Computed values

| compound | symmetry | case | functional | remark | result |
|---|---|---|---|---|---|
| (100)-oriented CuPtCo surface | I4mm | 4.0 Å film | EAM (force field) | - | specific surface energy 2.57 J/m² |
| Lu2Cu2Co2AsP3 | C2 | - | r2SCAN | - | mean bond length at the P site for 5-fold coordination 2.268 Å; mean bond length at the As site for 5-fold coordination 2.383 Å |
| (001)-oriented monoclinic yttrium sesquioxide surface | C2/m | 5.6 Å film | HSE06 | - | average nearest-neighbor distance 2.134 Å; z_max − z_min of the slab's atomic positions 4.117 Å; minimum nearest-neighbour distance 2.009 Å |
| Ti2WIn | P4/mmm | neutral W vacancy, 32-atom cell, from the pure elements | r2SCAN+SOC | - | ΔEf 2.13 eV |
| RaAg2SnS4 | I222 | (010) surface, 14.5 Å film | HSE06 | - | calculated band gap 2.12 eV |
| (100)-oriented Pd₃Co surface | I4/mmm | 3.8 Å film | MACE-MPA-0 (machine-learned potential) | - | specific surface energy 1.47 J/m² |
| La2FeGe4 | Amm2 | neutral Ge vacancy (site 1 of 4), 35-atom cell | PBEsol | - | mean outward displacement of first-shell atoms from the defect site 0.183 Å; displacement d_max of the most displaced host atom 0.185 Å |
| Sc₃Sb₂Te | C2/m | substitutional Sn on the Sb site, 1 in 10 | MS1 | doubtful: it includes the strain energy of another functional's geometry | ΔE_sub 0.61 eV |
| (010)-oriented Zn₅Au₂Ca surface | Immm | 11.1 Å film | HSE06 | doubtful: it includes the strain energy of another functional's geometry | specific surface energy 0.87 J/m² |
| Ga₅InPAs₅ | P1 | - | SevenNet-0 (machine-learned potential) | - | average volume per atom 24.1 Å³/atom |
| trimagnesium dibismuthide (Mg₃Bi₂) | R3̄c | (0001) slab, 14.3 Å film | HSE06 | - | calculated minimum direct band gap 0.866 eV |
| Pb₂GeBr₆ | P3̄1m | - | r2SCAN | - | calculated largest Eg near the Fermi energy 2.511 eV; calculated energy gap between occupied and unoccupied states 2.511 eV |
| Ga₂ZrMg | P4/mmm | - | HSE06 | - | density of states within about 0.4 eV of the Fermi energy 0.258 states/eV per atom |
| cadmium carbodiimide (CdCN₂) | R3̄m | substitutional vanadium on the Cd site, 6.25% V | HSE12s | - | calculated largest Eg near the Fermi energy 2.839 eV; calculated energy gap between occupied and unoccupied states 2.839 eV; net magnetic moment of the simulation cell (spin only) 3 μB; largest atomic spin magnetic moment 2.679 μB |
| Pt₂MnZr | I4/mmm | neutral Pt-on-Zr antisite, 32-atom cell | r2SCAN | - | density of states within about 0.4 eV of the Fermi energy 0.542 states/eV per atom; spin polarisation in the vicinity of the Fermi level -31.61 %; net magnetic moment of the simulation cell (spin only) 34.16 μB; largest atomic spin magnetic moment 4.191 μB |
| MoPt2Ge3 | Pmc21 | - | PBEsol | - | density of states within about 0.4 eV of the Fermi energy 0.260 states/eV per atom; Hill shear modulus 85.34 GPa; modulus of elasticity (Hill average) 222.2 GPa; polycrystalline Poisson's ratio ν (Hill average) 0.302; longitudinal sound velocity vl (polycrystalline) 4.919 km s⁻¹; vt (polycrystal) 2.622 km s⁻¹ |
| InGeBr₃ | R3̄ | - | PBEsol | - | elastic stiffness coefficient c44 5.67 GPa |
| MoWTaP₃ | R3 | substitutional Hf on the W site, 1 in 4 | HSE06 | - | density of states within about 0.4 eV of the Fermi energy 0.343 states/eV per atom |
| (100)-oriented IrYSi₃ surface | I4mm | 6.2 Å film | r2SCAN | - | density of states within about 0.2 eV of the Fermi energy 0.345 states/eV per atom |
| Mo₂TiHfN₂ | Pm | neutral B interstitial, 24-atom cell, from the pure elements | MS-B86bl | doubtful: it includes the strain energy of another functional's geometry | ΔEf 0.70 eV |
| Al₂CuNiIr₂Zr₂ | P4̄m2 | substitutional Hf on the Zr site, 25% Hf | HSEsol | - | density of states within about 0.4 eV of the Fermi energy 0.493 states/eV per atom |
| Ga₄Nb₂Ti | I4/mmm | - | r2SCAN+D3(BJ) | - | density of states within about 0.4 eV of the Fermi energy 0.369 states/eV per atom |
| (110)-oriented AlNiPdTi surface | F4̄3m | 8.5 Å film | r2SCAN | - | work function φ 4.26 eV |
| Sn3PtS4Se4 | P3m1 | neutral Pt vacancy, 48-atom cell | HSE06 | doubtful: the moment doesn't fit the electron count, so bands are partly filled on this k-mesh | calculated energy gap between occupied and unoccupied states 0.000 eV; net magnetic moment of the simulation cell (spin only) 1 μB; largest atomic spin magnetic moment 0.174 μB |
| (110)-oriented Sn₂Ag₄La₃Ge₂ surface | C2/m | 6.5 Å film | PBEsol | - | density of states within about 0.2 eV of the Fermi energy 0.791 states/eV per atom |
| Cu5Al4 | I4/mmm | - | PET-OMat-S (machine-learned potential) | - | formation energy -0.16 eV atom⁻¹ |
| PtMoHf₂Si₂ | Pmn2₁ | substitutional Zr on the Hf site (9-fold site), 1 in 8 | PBEsol | - | ΔE_sub -0.19 eV |
| Al₅GaSc₂N₈ | Cm | neutral N vacancy (next to 3 Al and 1 Sc), 32-atom cell | r2SCAN | doubtful | net magnetic moment of the simulation cell (spin only) 0.125 μB; largest atomic spin magnetic moment 0.017 μB |
| H₂HgNBr | Pmma | - | HSE06+D3 | - | K0 30 GPa |
| Hf6NbC4N3 | Cm | neutral C vacancy (site 3 of 4), 42-atom cell, from the pure elements | r2SCAN | - | ΔEf 1.67 eV |
| Ba5Ta4O15 | P-3m1 | H substituting for O (site 3 of 3), 1 in 15 | LAK | - | net magnetic moment of the simulation cell (spin only) 1 μB; largest atomic spin magnetic moment 0.442 μB |
| In₃CdGa₂Zr₁₀ | Fmm2 | - | r2SCAN | - | mean bond length at the In site for 10-fold coordination 3.085 Å |